Calculated properties

Task: estimate the PBEsol on r2SCAN geometries result for interstitial beryllium diffusion in TiB₂ (titanium diboride) [P6/mmm] (remark: not checked against measurements; may not be converged with the cell's size).
Answer: solution energy at the highest saddle point, relative to bulk Be 6.45 eV

Task: estimate the r2SCAN on HSE06 geometries result for the point defect Irᵢ in 4H-silicon carbide (4H polytype, charge 0, spin 1/2, about C1 symmetry, nucleus: C with 4 Si at 1.82 to 2.06 Å and 1 Ir at 2.15 Å, 3.36 Å from the atom with the most spin) (remark: in a test radical the isotropic part was over 25% off the all-electron value).
Answer: ¹³C Fermi contact term a 5.31 MHz and anisotropic ¹³C HFC A_aniso (A∥ = A_iso + 2A_aniso) 6.56 MHz

Q: What does r2SCAN on r2SCAN+rVV10 geometries give for the reaction Ta-N + NH3 → Ta-NH2 + H-N of one molecule with one Ta-N bond in amorphous-phase Ta₃N₅ (for a single typical 2.06 Å bond, target Ta 5-fold coordinated by N, leaving N 4-fold by Ta at 100°, 112° and 134° to the bond) (remark: barely checked against measurements; a learned potential made the glass; other bonds change too; probably about 0.2 eV too low, to judge by coupled cluster on molecules; the search is unsure in glasses with a metal; includes the molecule's move from another atom, where it may react more easily; the attacked bond doesn't fully break)?
A: The ΔE‡ relative to the molecule's lowest minimum beside the bond is 1.58 eV.

Q: What does r2SCAN+rVV10//rev-vdW-DF2 give for the elementary step Al(CH₃)₂Cl* → Al(CH₃)₂* + Cl* on the Al termination of Al₃Ta(110) at 15.1 nm⁻² F precoverage (supercell area of 1.4 nm²) (remark: the same calculation in rev-vdW-DF2 missed its lab check on clean surfaces' barriers; the surface itself rearranges; the layer rearranges into a lower form than its reference; the layer has a lower arrangement that the search missed; counts from the reactant's rearranged layer; the search may have missed a lower arrangement of the layer; may include a further rebuilding of the surface)?
A: The reaction barrier measured from the adsorbed reactant is 0.06 eV.

Task: estimate the optB88-vdW//rev-vdW-DF2 result for the Si₂Cl₆ adsorbate on a Mo/Si-terminated (110) slab of tetragonal MoSi₂ (remark: the same calculation in rev-vdW-DF2 missed its lab check on binding energies).
Answer: harmonic free energy of adsorption at 10 Pa and 200 °C -0.75 eV, harmonic free energy of adsorption at 10 Pa and 300 °C -0.48 eV and harmonic free energy of adsorption at 10 Pa and 400 °C -0.21 eV

Q: What does r2SCAN+rVV10//rev-vdW-DF2 give for the dissociation of adsorbed AlH(CH₃)₂ into adsorbed Al(CH₃)₂ and adsorbed H on the Al-terminated (100) surface of RuAl precovered with 2.5 ethylcyclopentadienyl (EtCp) per nm² (supercell area of 1.61 nm²) (remark: this method puts whole depositions too far uphill; the layer rearranges into a higher form than its reference, and a lower one may exist; an adsorbed state may be short-lived; the search may have missed a lower arrangement of the layer)?
A: The ΔE of reaction with adsorbates at infinite separation is 1.35 eV.

Task: estimate the r2SCAN+rVV10//rev-vdW-DF2 result for the reaction Hf(N(CH3)2)3(Cp)* + H* → Hf(N(CH3)2)3* + CpH* on Si-terminated HfSi(210) (axes b < c < a) (remark: this method puts whole depositions too far uphill).
Answer: ΔE of reaction with adsorbates at infinite separation -0.89 eV

Q: What does CCSD(T)//ωB97X-D3(BJ) give for gas-phase ion-pair production with cation rearrangement (e⁻ + WCl₅(SH) → WCl₄(SH)⁺ + Cl⁻ + e⁻) (remark: not checked against measurements; some of this molecule's thresholds have a large triples correction)?
A: The thermochemical onset at 0 K is 6.20 eV.

Task: estimate the rev-vdW-DF2 result for the band of the C-C stretch of CH bonded to two C and Pt (mixed with the bend of CH bonded to two C and Pt; C-C stretch of CH2 bonded to C and Ru; the 4th highest in wavenumber of 4 such; one mode per cell) at the reacting site after the step Pt(MeCp)Me3 → C9H15Pt* + H* (Pt(MeCp)Me3 dissociates at a C-H bond of the ring's methyl) on Ru(0001) with hcp-site O at one-quarter-monolayer coverage in a (2×2) arrangement (1.0 nm² surface cell) (remark: not checked against measurements; the product may have lower forms).
Answer: IR band intensity per simulation cell (electric field along the surface normal) 0.0 km/mol

Task: estimate the r2SCAN result for TiAl (titanium aluminide) [P4/mmm] (L10, [001] uniaxial tension superposed on 2 GPa hydrostatic tension, other stresses relaxed, stress and strain zeroed at the hydrostatic state) (remark: past the first instability in r2SCAN).
Answer: min. phonon freq. (5% tensile strain, small-supercell q-points, excl. Γ acoustic modes, imaginary if < 0) -1.85 THz, min. phonon freq. (7.5% tensile strain, small-supercell q-points, excl. Γ acoustic modes, imaginary if < 0) -2.62 THz, min. phonon freq. (12.5% tensile strain, small-supercell q-points, excl. Γ acoustic modes, imaginary if < 0) -0.96 THz, min. phonon freq. (20% tensile strain, small-supercell q-points, excl. Γ acoustic modes, imaginary if < 0) 2.25 THz and min. phonon freq. (30% tensile strain, small-supercell q-points, excl. Γ acoustic modes, imaginary if < 0) -0.99 THz

Q: What does r2SCAN with a full core hole give for an O atom (of a hydroxyl; neighbours Zn at 1.98 Å (which has 4 O), Zn at 2.07 Å (5 O), Zn at 2.40 Å (5 O); H at 0.977 Å; 0.98 Å from the defect) at interstitial H (charge +1; as a hydroxyl; nearest metals Zn at 2.4 Å, Zn at 2.5 Å, Zn at 2.6 Å, Zn at 2.8 Å and Zn at 2.8 Å) in amorphous gallium zinc oxide with an atomic Ga:Zn ratio of 1:5 (broadened by 1 eV, energy scale aligned to the experimental peak of ZnO) (remark: not checked against measurements; a learned potential made the glass)?
A: The O K-edge XAS peak cross-section (1st of 3 peaks) is 1.27 Mb, the absolute height of the 2nd of 3 peaks in the oxygen K-edge absorption spectrum is 0.57 Mb and the O K-edge XANES intensity at the top of peak 3 of 3 (as a cross section) is 0.49 Mb.

Task: estimate the r2SCAN result for an O atom (bonded to 1 Ga and 2 Zn; 3.10 Å from the defect) at interstitial H (charge -1; as H on metal; nearest metals Zn at 1.6 Å, Zn at 1.7 Å, Ga at 2.5 Å, Zn at 2.9 Å and Zn at 2.9 Å) in amorphous gallium zinc oxide with an atomic Ga:Zn ratio of 1:2 (remark: not checked against measurements; a learned potential made the glass; usually not the lowest form at this charge; includes a lasting rearrangement of the glass; without the cell's charged background, about 0.2 eV higher per unit of positive charge; with the core hole its sign may differ).
Answer: initial-state oxygen 1s core-electron binding energy minus its mean value in the film without defects -0.61 eV and initial-state ΔBE(O 1s) vs. the same atom without the defect 0.07 eV